First-principles data

Crystal; Space group; Functional; Result; observed
Zr₂WN₄; No. 165; r²SCAN; mean atomic volume 12.2 Å³ per atom; -
PbNi₆O₈; No. 225; r²SCAN+U; "max. atomic moment 1.68 μ_B; μ0M 0.00 T; energy gain of the FM state over the most stable alternative spin configuration -98 meV per magnetic atom"; -
PtTi4N3; P63/mmc; r²SCAN; "rigidity modulus 132.2 GPa; E 339 GPa"; -
SnSi2O5; P4/mnc; r²SCAN+rVV10; magnetic moment 0.00 μ_B/atom; -
Lu₆MnCo₉Si₂; No. 164; r²SCAN; magnetic moment 0.53 μ_B/atom; -
GeO₂; No. 141; DD-RSH-CAM with spin-orbit coupling; calculated band gap 6.10 eV; GeO2 (amorphous): optical gap 5.6 eV (absorption edge, fused glass)
Ca2NiH6; I4/mmm; r²SCAN; "density 2.93 g/cm3; E_compound − E_competing phases -25 meV atom⁻¹; cohesion energy 3.09 eV/atom; electronic density of states at the Fermi level N(EF) 0.00 per eV per atom"; -
CoIr; P-6m2; r²SCAN; "rigidity modulus 147 GPa; E 376 GPa"; -